First-principles data

At the BEEF-vdW level, a Co5GeSi4(110) slab (P4/m, no. 83) (d_slab = 13.6 Å) shows a work function φ of 4.82 eV. According to GGA-PBEsol, the (11-20) surface of AgCl (R3m) (4.2 Å film) has an E_vac − E_VBM of 6.07 eV. Measurements on AgCl (Fm-3m) find an ionisation energy of 7.55 eV (UPS). According to GGA-PBEsol, Al2CoRu2 (I4/mmm, no. 139) has a bulk modulus B of 200 GPa. According to HSE, a neutral Sc-on-Ge antisite in FeScGe (P4/nmm, no. 129) (supercell size: 24 atoms) has an electronic density of states near the Fermi level (within about 0.4 eV) of 0.409 states/eV per atom, a spin polarization ratio near the Fermi energy of -17.41 %, a total magnetization of the cell of 20.31 Bohr magnetons and a maximum atom-resolved spin moment of 3.063 Bohr magnetons. According to HSE, a Te atom occupying a S lattice site in a sheet of NbS2H (substituted fraction x = 1/18) has a calculated widest DOS gap near the Fermi level E_F of 3.025 eV and a calculated occupied-unoccupied gap of 3.025 eV. At the r²SCAN+SOC level, a neutral vacant Zr site (site 2 of 3) in Zr5C3N2 (R-3m, no. 166) (supercell size: 40 atoms) shows an electronic density of states near the Fermi level (within about 0.4 eV) of 0.158 states/eV per atom. At the r²SCAN level, Ga3NP2 (Imm2, no. 44) shows an atomic volume of 16.9 Å³ per atom. At the r²SCAN+D4+SOC level, a Sb atom occupying a P lattice site in GaPO2S2 (P1, no. 1) (substituted fraction x = 1/6) (remark: doubtful: it includes the strain energy of another functional's geometry) shows a ΔE_sub of 2.77 eV. At the HSE level, a neutral vacant Hg site in GaHg2AgSe4 (I-42m, no. 121) (relative to the pure elements, supercell of 32 atoms) (remark: doubtful: it includes the strain energy of another functional's geometry) shows a formation energy E_f of 2.84 eV. According to MACE-MPA-0 (machine-learned potential), A15 AuNb3 has a formation energy per atom of -0.10 eV/atom. At the r²SCAN+rVV10 level, a Pd atom occupying a Rh lattice site in RhNbZr2 (P4/mmm, no. 123) (substituted fraction x = 1/8) shows an electronic density of states near the Fermi level (within about 0.4 eV) of 0.923 states/eV per atom. According to HSE, the (110) surface of La2AuCu (Pmn21) (7.9 Å film) has an electronic density of states near the Fermi level (within about 0.2 eV) of 0.762 states/eV per atom. According to PET-OMAD-S (machine-learned potential), Sn6Pb6S8TeSe3 (Cm, no. 8) has a bulk modulus B of 52 GPa. At the GGA-PBEsol level, a Sb atom occupying a Si lattice site (site 4 of 4) in Ni3Co5Si4 (Pm, no. 6) (substituted fraction x = 1/8) shows a ΔE_sub of 2.25 eV. According to GGA-PBEsol, an AlGaCu(100) slab (P4/nmm, no. 129) (d_slab = 16.3 Å) has a work function φ of 4.56 eV. According to EAM (force field), an Al4Cu2Ti(11-20) slab (R3m, no. 160) (d_slab = 4.2 Å) has a γ_surf of 1.33 J/m².